DFT results

reaction MoCp(CO)2(NO)* + O* → MoCp(CO)(NO)* + CO2* on Mo(110) precovered with 4.6 O per nm², 1.75 nm² surface supercell by harmonic transition-state theory on RPBE//rev-vdW-DF2 (remark: the barrier may be too high, as the path starts above the reactants' lowest state; may be too fast, as any rise to the separated fragments isn't counted) -> lg(k_f/s⁻¹) at 200 °C, site-normalised, unit coverages -19.7, lg(k_f/s⁻¹) at 300 °C, site-normalised, unit coverages -13.9, lg(k_f/s⁻¹) at 400 °C, site-normalised, unit coverages -9.9
reaction Ru(cyclo[C(C(CH3)2)CHCHC(CH3)CHCH])(chd)* → Ru(chd)* + cyclo[C(C(CH3)2)CHCHC(CH3)CHCH]* on Ru(10-11), chd: 1,3-cyclohexadiene by harmonic transition-state theory on RPBE//rev-vdW-DF2 (remark: an adsorbate's ring lies on the surface, and has nearly left its metal; the saddle has no imaginary mode on a rigid slab; the barrier may be too low, as DFT didn't follow the whole path) -> log10 of the forward rate coefficient in s⁻¹ at 200 °C 7.1, log10 of the forward rate coefficient in s⁻¹ at 300 °C 8.1, log10 of the forward rate coefficient in s⁻¹ at 400 °C 8.8, common logarithm of the rate constant of the back reaction in s⁻¹ per site, at 300 °C and unit coverages 0.8
reaction AlCl* → Al* + Cl* on Al-terminated D023-ZrAl3(110) by harmonic transition-state theory on r2SCAN+rVV10//rev-vdW-DF2 (remark: the same calculation in rev-vdW-DF2 missed its lab check on barriers) -> log10 of the forward rate coefficient in s⁻¹ at 200 °C 7.9, log10 of the forward rate coefficient in s⁻¹ at 300 °C 8.7, log10 of the forward rate coefficient in s⁻¹ at 400 °C 9.2, common logarithm of the rate constant of the back reaction in s⁻¹ per site, at 300 °C and unit coverages 6.5, reactive sticking coefficient at 300 °C (log10) 0.0
the reaction Si2Cl6* → 2 SiCl3* on Si-terminated NiSi2(111) precovered with 5.2 CH2CHCH2 per nm², 1.15 nm² cell by harmonic transition-state theory on rev-vdW-DF2 (remark: this method missed its lab check on clean surfaces' barriers; the surface itself rearranges; the layer has a lower arrangement that the search missed; the barrier may be too high, as the path starts above the reactants' lowest state; the layer rearranges into a higher form than its reference, and a lower one may exist; the search may have missed a lower arrangement of the layer; the barrier may be too low, as DFT didn't follow the whole path; may be too fast, as any rise to the separated fragments isn't counted) -> log10 of the forward rate coefficient in s⁻¹ at 200 °C -56.3, log10 of the forward rate coefficient in s⁻¹ at 300 °C -44.4, log10 of the forward rate coefficient in s⁻¹ at 400 °C -36.0